DFT results

Calculations on a Si dangling bond with one O and two Si back-bonds near the interface of SiO2 on Si(001) (model 3) (0.7 Å into the Si from interface 2, total charge 0, reaction: Si• + H2O → Si-OH + H) with LC-ωPBE (remark: one path at one site in one model; the bonds that change differ from those named; the released atom ends up bonded, not free; only one step of a longer route, starting from an intermediate; not checked against measurements) yield a ΔETS vs. DB⁰ + H2O(g) of 1.37 eV.